Calculated properties

the aqueous oxidation of the Si-Si bond of SiH2-Si on an edge of a ten-atom cage cut from silicon and capped with H, as on a (100) face (a cluster model of silicon) by peracetic acid, 3 further explicit waters, etchant at 1 mol/L, one-step oxidation | r²SCAN-D4/SMD//B3LYP-D4 (remark: this method missed its lab check; the change with temperature is unreliable) | log10 of the reaction rate per bond in 1/s from the Eyring equation at 80 °C with 1 M etchant 0.1
pristine α-Al2O3(0001), surface Al atom (bonded to 3 O, and to Br of the adsorbate; 0.5 Å above the adsorbate-free surface's top heavy atom) beside reacted HBr (split into Br (on Al) and H (on O)), adsorbate coverage of 0.73 per nm² | r²SCAN+rVV10 (remark: other products may be lower) | Al-O bond length (min) 1.72 Å | d_max(Al–O) 1.88 Å | length of the Al-Br bond to the adsorbed species 2.28 Å
amorphous InGaZnO4 of low density (5.53 g/cm³), O atom (bonded to 1 In, 2 Ga and 1 Zn; 2.70 Å from the defect) at interstitial H (charge +1; as a hydroxyl; nearest metals Zn at 2.3 Å, Ga at 2.4 Å, Zn at 2.8 Å, Zn at 2.9 Å and Zn at 3.1 Å) | LAK on r²SCAN geometries (remark: such values missed their lab check; a learned potential made the glass) | C_Q(¹⁷O) -3.68 MHz
C54 TiSi2(001) / 4 atomic planes of hcp Ti(0001) / C54 TiSi2(001) junction, layer sequence from the bottom, lattice-matched with 7:19:7 surface cells, maximum strain of 1.2%, close-packed rows rotated 11° and 11°, each relative to the crystal below, lattice parameters a < b < c | LDA + Landauer transport (remark: the same calculation in r2SCAN missed its lab check on sharp joins of pure metals; an idealized interface; its magnetic state is unsure; a lower structure may exist) | area-specific resistance 3.63 fΩ m² | mean electron reflection probability 65.8 % | Landauer conductance per unit area 0.1815 ×10¹⁵ S/m²
the reaction SiH2CH2CHCH2* → CH2CHCH2* + SiH2* on Ni/Si-terminated NiSi(111) | RPBE//rev-vdW-DF2 (remark: not checked against measurements) | reaction energy with each species adsorbed separately -0.52 eV
H interstitial near the nitrided SiO2/4H-SiC interface on the polar (0001) and (000-1) faces, 1.2 Å into the amorphous SiO2 from interface 2, the C face, (000-1), of 4H-SiC against nitrided SiO2, bonded to 1 N at charge +1, bonded to 1 O at charge -1 | HSE06 (remark: one site in one model; a metastable level; the H stays a proton, with its electrons on the stack's own atoms; this method missed its lab check) | Fermi level above the 4H-SiC VBM at which charge states 0 and -1 have equal formation energy 1.85 eV | 0/-1 charge-transition level with respect to the 4H-SiC CBM, positive below it 1.28 eV | 0/-1 CTL referenced to the VBM of amorphous SiO2 4.13 eV | trap depth below the conduction band of amorphous SiO2, 0/-1 transition 3.34 eV
gas-phase reaction HfCp2Cl2 + Si(OH)2(OSiH3)2 → Hf(OSi(OH)(OSiH3)2)Cp2Cl + HCl, second reactant: a molecular model of a geminal silanol; surface modeled: silica | r²SCAN-D4//ωB97X-D3(BJ) (remark: not checked against measurements) | enthalpy of reaction at 298 K -3.5 kJ/mol
β-Si3N4, V_Si center, charge 0, spin 1, about Cs symmetry, nucleus: N with 1 N at 1.50 Å and 2 Si at 1.73 to 1.77 Å, part of the defect, 3.86 Å from the atom with the most spin | r²SCAN on HSE06 geometries (remark: in a test radical the isotropic part was over 25% off the all-electron value) | isotropic ¹⁴N hfcc -0.23 MHz | b(¹⁴N) in A∥ = a + 2b 0.06 MHz
Si(110) with a full monolayer of H, one bound to each top Si atom, C atom (in C2H5O2; bonded to H, 2 O and C) of reacted acetic acid (turned into C2H5O2 (with H from the slab, on Si)), adsorbate coverage of 0.80 per nm² | HSE06 ΔSCF on r²SCAN+rVV10 geometries (remark: other products may be lower) | C 1s BE (vs. E_vac of the adsorbate-free surface, one-point calibration to experiment) 292.67 eV
gaseous PtOBr2, name: dibromooxoplatinum | PBE0-D3(BJ)//ωB97X-D3(BJ) (remark: not checked against measurements; a ground state's spin is unsure; lacks the spin-orbit correction) | vertical IP 9.91 eV
Y-doped monoclinic Hf0.5Zr0.5O2 (P21/c) with Y on 6.25% of cation sites and charge-compensating vacancies on 1.56% of O sites, polar-phase (111) in-plane lattice, ε_∥ = +1%, this phase in its lowest-energy epitaxial orientation, single quasirandom Hf15Zr15Y2O63 supercell | r²SCAN+rVV10 (remark: the monoclinic phase is strongly distorted) | effective coordination number of O 3.1 | average bond distance of O to its bonded neighbors 2.132 Å
elementary step CHNH* → CNH* + H* on the Al-terminated (110) surface of γ-TiAl | RPBE//rev-vdW-DF2 (remark: not checked against measurements) | reaction energy with each species adsorbed separately -0.32 eV
gas-phase dissociative electron attachment e⁻ + ZnCl(StBu) → ZnCl⁻ + StBu | B2GP-PLYP-D3(BJ)//ωB97X-D3(BJ) (remark: not checked against measurements) | reaction threshold energy from thermochemistry at 0 K 1.28 eV
hydroxylated α-cristobalite SiO2(101) (single silanols, 4.9 OH/nm²), N atom (in C6H18HfN3OZn; bonded to 2 C, Zn and Hf) of the adsorbed product of the step Zn-O-H* + Hf(NMe2)4 → Zn-O-Hf(NMe2)3* + HNMe2 (earlier: ZnMe2 binds at O-H and loses Me as CH4, then H2O replaces the grafted group's Me with OH, releasing CH4), adsorbate coverage of 0.61 per nm² | r²SCAN on r²SCAN+rVV10 geometries (remark: the product may have lower forms) | initial-state Bader charge of N (no core hole) -1.30 e | N Bader charge (core-hole state, incl. hole charge) -1.21 e | screening electrons gained by the adsorbate with the core hole (Bader count, which overstates charge transfer) 0.10
initially bare monoclinic ZrO2 (-111) surface at a HBr coverage of 0.8 nm⁻², periodic surface cell, 1.33 nm² in area | RPBE//r²SCAN+rVV10 | change in the vacuum level from the unmodified surface, with potentials aligned deep in the slab 0.20 eV
epitaxial Fe strained to the in-plane lattice of Ir(111), 2 ML | r²SCAN+rVV10 | work function, φ 4.57 eV | nearest-neighbor distance from the first layer to substrate Ir 2.60 Å | average Bader charge of the first-layer atoms 0.34 e | abs(μ_spin) per atom (Hirshfeld, top layer) 3.06 Bohr magnetons | E_d − E_F of the surface layer -1.42 eV
(La, Al) co-substituted perovskite SrTiO3 (1 La on Sr sites and 1 Al on Ti sites per 4 formula units), lowest-energy ordering found, film strained +3% biaxially in the (001) plane, symmetry P1, pseudocubic axes chosen so that a ≤ b | r²SCAN+rVV10 (remark: not checked against measurements; for one orientation of the dopants) | unit cell parameter a 3.981 Å | b-axis length 3.981 Å | lattice parameter c 3.791 Å | formula unit volume V_fu 60.08 Å3 | average bond angle at the anions bridging octahedra 168.8 degrees
gaseous IrF2(OH), name: difluoro(hydroxo)iridium | ωB97M-V//ωB97X-D3(BJ) (remark: not checked against measurements) | vertical IP 10.53 eV | AIE 9.88 eV | vertical electron affinity EA_v 2.14 eV | EA_ad 2.65 eV | vertical detachment energy (VDE) of the anion 3.04 eV
chlorine-covered germanium (111) surface, reaction GeH2(g) + Cl* → GeH2Cl* (insertion in a surface bond) at a surface Ge atom, slab model with a 1.25 nm² lateral cell | transition-state theory on r²SCAN+rVV10 (remark: not checked against measurements; other bonds change too; the saddle may be that of another motion) | log10(rate/s⁻¹) per free site from the gas at 1 Torr, 500 °C 4.3 | log10 k (s⁻¹) for barrier crossing from the adsorbed state, 300 °C 9.6 | log10 k (s⁻¹) for barrier crossing from the adsorbed state, 400 °C 10.0 | log10 k (s⁻¹) for barrier crossing from the adsorbed state, 500 °C 10.4
molybdenite (MoS2) (P6_3/mmc), Ni_i center | HSE06 (remark: a lower state may be missing; less sure for a partly filled d or f shell; this method missed its lab check) | (+/0) donor level above the valence band 0.49 eV | (+/0) donor level below the conduction band 0.96 eV
aqueous conversion of [CeF(H2O)7]²⁺ (distorted dodecahedral, doublet) to [CeF(H2O)6]²⁺ (pentagonal bipyramidal, doublet), water in the balanced reaction taken as liquid | LC-ωPBE-D3(BJ)/SMD//B3LYP-D4 with no outer waters (remark: not checked against measurements) | ΔG⦵ at 25 °C 1.0 kJ/mol
isolated neutral Ar–Br atom pair, most stable electronic state found, E = 0 for the dissociated atoms | scalar-relativistic ωB97M-V (remark: not checked against measurements) | pair potential V(r) at r = 1.1 Å 83.61 eV | pair potential V(r) at r = 1.2 Å 55.94 eV | pair potential V(r) at r = 1.3 Å 38.01 eV | pair potential V(r) at r = 1.4 Å 26.51 eV | pair potential V(r) at r = 1.5 Å 19.09 eV | pair potential V(r) at r = 1.6 Å 13.75 eV
Rh(CH2CHCH2)2(CH2CHCH)* dissociation into Rh(CH2CHCH2)2* and CH2CHCH* on the Al/Rh-terminated RhAl(110) surface | r²SCAN+rVV10//rev-vdW-DF2 (remark: the same calculation in rev-vdW-DF2 missed its lab check) | energy barrier for the surface reaction from the adsorbed initial state 0.36 eV
amorphous indium gallium zinc oxide with an atomic ratio of In:Ga:Zn = 1:2:1, O atom (neighbours Ga at 1.82 Å (which has 4 O), Ga at 1.89 Å (5 O), In at 2.09 Å (5 O); 2.66 Å from the defect) at an O vacancy (charge 0; the missing O was bonded to 1 In, 2 Ga and 1 Zn; nearest metals Ga at 1.6 Å, In at 1.7 Å, Ga at 2.5 Å, Zn at 2.6 Å and In at 3.8 Å) | HSE06 on r²SCAN geometries (remark: such values missed their lab check; a learned potential made the glass) | C_Q(¹⁷O) 6.09 MHz | η (EFG) 0.33
dissociation of adsorbed CH3CH(CH3)O into CH3C(CH3)O* and H* on Al-terminated Al3Ti(110) | harmonic transition-state theory on optB88-vdW//rev-vdW-DF2 (remark: the same calculation in rev-vdW-DF2 missed its lab check on barriers) | log10 of the forward rate coefficient in s⁻¹ at 200 °C -2.3 | log10 of the forward rate coefficient in s⁻¹ at 300 °C 0.4 | log10 of the forward rate coefficient in s⁻¹ at 400 °C 2.4 | log10 of the backward rate constant in site⁻¹ s⁻¹ at 300 °C and unit coverages 7.8
the 180° domain wall on (11-20) in wurtzite Al0.917Mg0.042Ti0.042N, the armchair inversion boundary, one random arrangement of 240 sites | r²SCAN on r²SCAN+rVV10 geometries (remark: not checked against measurements) | domain wall energy density 265 mJ/m² | mean E_b for domain wall motion by one step, wall kept flat 289 mJ/m²
porous organosilicate glass (SiCOH) with two methyl groups to three Si (modelled as Si27C18O45H54), reaction Si-O + NH3 → Si-NH2 + H-O of one molecule with one Si-O bond, at one 1.62 Å bond picked as typical, with the attacked Si bonded to 3 O and 1 C, and the leaving O to 2 Si at an angle of 141° to the bond | PBE0-D3(BJ) on r²SCAN+rVV10 geometries (remark: barely checked against measurements; the glass is a bond-switching model; probably about 0.2 eV too low, to judge by coupled cluster on molecules) | E_TS (vs. free gas + empty glass) 1.62 eV | E_a (from the molecule's lowest state next to the bond) 1.91 eV
gas-phase ion-pair formation e⁻ + Me2NNH2 → CH3N(CH2)NH2⁺ + H⁻ + e⁻, parent molecule: 1,1-dimethylhydrazine | ωB97M-V//ωB97X-D3(BJ) (remark: not checked against measurements) | reaction threshold energy from thermochemistry at 0 K 8.74 eV
amorphous MoO3 with 4.1 OH per nm² (a model of molybdenum's native oxide) versus amorphous SiO2 with 4.1 OH per nm², initial uptake of trichloro(cyclopentadienyl)hafnium with no inhibitor, precursor at 10 Pa | transition-state theory on rev-vdW-DF2//r²SCAN+rVV10 (no better than guessing on published processes) (remark: this method missed its lab check on sticking probabilities; first steps on ideal surfaces, not a film's selectivity; one patch of a glass that a learned potential made; the limits are for a further step that takes 1 s or no time; the slab has a lower form; this approach missed its lab check on selectivity; uptake on SiO2 may be too low) | lower limit of log10 of the uptake rate on oxidised Mo over that on SiO2 at 150 °C -0.7 | upper bound on log10(r_ox-Mo/r_SiO2) at 150 °C 0.6
O-site N in amorphous In-Ga mixed oxide ([In]:[Ga] = 1:1), O site with d(O–Ga) = 1.83 Å and d(O–In) = 2.09, 2.10 Å in the defect-free cell | r²SCAN (remark: a learned potential made the glass; not checked against measurements, and a related check on crystals missed; one site in one model; includes a lasting rearrangement of the glass) | (+/-) transition level above the valence band 0.54 eV
bare C54 TiSi2(001) surface, MoO2Cl2 adsorbed on a full inhibitor layer of trimethoxy(propyl)silane (bound by Si(nPr)(OMe)3 → SiC5H13O2* + CH3O*; 1.3 per nm²), 1.57 nm² of surface per supercell | transition-state theory on rev-vdW-DF2//r²SCAN+rVV10 (remark: not checked against measurements; the slab has a lower form; with estimated vibrations) | Arrhenius desorption activation energy of the intact molecule at 400 °C 4.29 eV | log10 of the rate constant for non-dissociative desorption in s⁻¹ at 250 °C -22.1 | log10 of the rate constant for non-dissociative desorption in s⁻¹ at 400 °C -12.9 | log10 of the rate constant for non-dissociative desorption in s⁻¹ at 550 °C -7.0
reaction Rh(C2H4)2(Cp)* → Rh(C2H4)(Cp)* + C2H4* on Rh(111) | r²SCAN+rVV10//rev-vdW-DF2 (remark: this method puts whole depositions too far uphill; the slab's lower magnetic state isn't used) | reaction energy with each species adsorbed separately -1.87 eV